Simulation summary

Q: What does HSE06 give for H interstitial near the interface of SiO2 on both c-plane faces of 4H-SiC (model no. 3) (2.3 Å into the 4H-SiC from interface 2, the C face, (000-1), of 4H-SiC against SiO2, bonded to 1 C at charge +1, bonded to 3 Si at charge -1) (remark: one site in one model; a metastable level; its depth differs with its charge; this method missed its lab check)?
A: The position of the 0/-1 charge transition level relative to the valence-band maximum of 4H-SiC is 1.47 eV, the EC − ε(0/-1) of 4H-SiC is 1.66 eV, the E(0/-1) − EV, with EV of amorphous SiO2 is 4.14 eV and the depth of the (0/-1) defect level below the conduction band edge of amorphous SiO2 is 3.33 eV.